At the HSE06 on r2SCAN geometries level, an In atom (bonded to 7 O; 3.67 Å from the defect) at interstitial H (charge -1; as H on metal; nearest metals In at 1.8 Å, In at 1.9 Å, Zn at 2.7 Å, Zn at 3.0 Å and In at 3.2 Å) in amorphous phase of In-Ga-Zn-O with 2:1:1 cation stoichiometry (remark: such values missed their lab check, which had only other elements; a learned potential made the glass; usually not the lowest form at this charge) shows a ¹¹⁵In quadrupole coupling C_Q (eQV_zz/h) of 251 MHz.